DFT results

We ran RPBE//rev-vdW-DF2 on iodine transfer from adsorbed SiI2 to the Si-terminated HfSi(210) surface (b < c < a setting) to form adsorbed SiI and found that its activation barrier from the adsorbed reactant is 0.21 eV and its energy of the transition state relative to the gas-phase reactant is -1.93 eV.
When the dissociation of adsorbed CCHCHCHC into adsorbed CCHCHCC and H on Al/Co-terminated CoAl(110) with 13.2 preadsorbed Al atoms per nm² (lateral cell area: 0.91 nm²) is calculated with rev-vdW-DF2 (remark: this method missed its lab check on clean surfaces' barriers; the surface itself rearranges), the activation barrier from the adsorbed reactant is 1.38 eV, the reverse activation barrier from the separately adsorbed products is 1.02 eV and the energy of the transition state less that on the clean surface, both relative to the gas is 0.79 eV.
When the reaction Rh(EtCp)(chd)* → Rh(cyclo[CH2CHCHCHCHCH])(EtCp)* + H* on Rh(211) precovered with 11.2 H per nm² (1.78 nm² cell, chd: 1,3-cyclohexadiene) is calculated with RPBE//rev-vdW-DF2 (remark: the barrier may be far too high, as the path may not begin at the reactant's lowest pose; only an estimate, as no saddle converged; further bonds break past the saddle; the reactant is unbound in this method, so this means little), the activation barrier from the adsorbed reactant is 1.10 eV.
We ran optB88-vdW//rev-vdW-DF2 on the reaction SiH4* → SiH3* + H* on Si-terminated NbSi2(10-12) precovered with 13.7 Si per nm² (1.53 nm² cell) (remark: the same calculation in rev-vdW-DF2 missed its lab check on clean surfaces' barriers; the layer has a lower arrangement that the search missed) and found that its activation barrier from the adsorbed reactant is 0.76 eV, its reverse activation barrier from the separately adsorbed products is 1.64 eV and its energy of the transition state relative to the gas-phase reactant is 0.41 eV.
We ran optB88-vdW//rev-vdW-DF2 on the reaction NH3* → NH2* + H* on Ir(211) precovered with 1.6 (EtCp) per nm² (1.82 nm² cell) (remark: the same calculation in rev-vdW-DF2 missed its lab check on clean surfaces' barriers) and found that its activation barrier from the adsorbed reactant is 0.91 eV and its reverse activation barrier from the separately adsorbed products is 1.62 eV.
We ran rev-vdW-DF2 on the reaction RuCp2* → Ru(cyclo[CCHCHCHCH])(Cp)* + H* on Al-terminated RuAl(100) precovered with 22.3 Ru per nm² (lateral cell area: 1.61 nm²) (remark: this method missed its lab check on clean surfaces' barriers; an adsorbate's ring lies on the surface, and has nearly left its metal; it may split as it lands; the program warned about an electronic state; the search may have missed a lower arrangement of the layer) and found that its activation barrier from the adsorbed reactant is 1.03 eV.
When the reaction TiCpCl* → TiCl* + (Cp)* on Si/Ti-terminated Ti5Si3(0001) is calculated with r2SCAN+rVV10//rev-vdW-DF2 (remark: the same calculation in rev-vdW-DF2 missed its lab check; run without spin, with rev-vdW-DF2's change with spin added; the program warned about an electronic state; the saddle has no imaginary mode on a rigid slab), the activation barrier from the adsorbed reactant is 0.83 eV.
We ran RPBE//rev-vdW-DF2 on the reaction SiH2I2* → SiH2I* + I* on Si-terminated tetragonal MoSi2(112) precovered with 3.6 (Cp) per nm² (1.65 nm² cell) (remark: the layer rearranges into a higher form than its reference, and a lower one may exist; the search may have missed a lower arrangement of the layer; the reactant is unbound in this method, so this means little) and found that its activation barrier from the adsorbed reactant is 1.98 eV.
We ran optB88-vdW//rev-vdW-DF2 on the reaction AlH(CH3)2* → AlH(CH3)* + CH3* on Al-terminated Al3Ta(110) precovered with 17.9 Ta per nm² (1.4 nm² cell) (remark: the same calculation in rev-vdW-DF2 missed its lab check on clean surfaces' barriers; it may split as it lands; the barrier may be too high, as the path starts above the reactants' lowest state; further bonds break past the saddle) and found that its activation barrier from the adsorbed reactant is 0.28 eV.
When the reaction Ni(Me-amd)2* → Ni(CH3NC(CH3)NCH2)(Me-amd)* + H* on Al/Ni-terminated NiAl(110) precovered with 2.4 Me-amd per nm² (1.64 nm² cell, Me-amd: N,N'-dimethylacetamidinate) is calculated with RPBE//rev-vdW-DF2 (remark: an adsorbed state may be short-lived; the reactant is unbound in this method, so this means little), the activation barrier from the adsorbed reactant is 1.42 eV.
When the reaction Ni(CH2CHCH2)(Cp)* → Ni(CH2CCH2)(Cp)* + H* on Ni-terminated δ-Ni2Si(100) (axes b < a < c) precovered with 3.8 Cl per nm² (lateral cell area: 1.05 nm²) is calculated with r2SCAN+rVV10//rev-vdW-DF2 (remark: the same calculation in rev-vdW-DF2 missed its lab check on clean surfaces' barriers; the layer rearranges into a higher form than its reference, and a lower one may exist), the activation barrier from the adsorbed reactant is 1.43 eV, the energy of the transition state relative to the gas-phase reactant is -1.30 eV and the energy of the transition state less that on the clean surface, both relative to the gas is 0.74 eV.
We ran r2SCAN+rVV10//rev-vdW-DF2 on CH3CH(CH3)OH* dissociation to CH3C(CH3)OH* + H* on CH3/Ru(0001) with 5.9 CH3 species/nm² (lateral cell area: 1.02 nm²) (remark: the same calculation in rev-vdW-DF2 missed its lab check on clean surfaces' barriers) and found that its activation barrier from the adsorbed reactant is 1.32 eV, its energy of the transition state relative to the gas-phase reactant is 0.62 eV and its energy of the transition state less that on the clean surface, both relative to the gas is 0.94 eV.
We ran rev-vdW-DF2 on the TiI4* → TiI3* + I* step on Si-terminated C54-TiSi2(111) at an I precoverage of 5.9 nm⁻² (lateral cell area: 1.36 nm²) (remark: this method missed its lab check on clean surfaces' barriers; the layer has a lower arrangement that the search missed; the surface itself rearranges; only an estimate, as no saddle converged) and found that its activation barrier from the adsorbed reactant is 2.42 eV and its energy of the transition state relative to the gas-phase reactant is 1.81 eV.
We ran RPBE//rev-vdW-DF2 on the reaction ScCp2Cl* → ScCp2* + Cl* on Sc/Si-terminated ScSi(010) (axes c < a < b) and found that its activation barrier from the adsorbed reactant is 0.20 eV and its energy of the transition state relative to the gas-phase reactant is -0.46 eV.
When the reaction CH4* → CH3* + H* on Al-terminated D023-ZrAl3(110) is calculated with RPBE//rev-vdW-DF2, the activation barrier from the adsorbed reactant is 1.55 eV and the energy of the transition state relative to the gas-phase reactant is 1.60 eV.
We ran r2SCAN+rVV10//rev-vdW-DF2 on the reaction Ta(CH3)(NH3)Cl2* → Ta(CH3)(NH2)Cl2* + H* on N-terminated ε-TaN(10-11) (remark: the same calculation in rev-vdW-DF2 missed its lab check) and found that its activation barrier from the adsorbed reactant is 0.94 eV.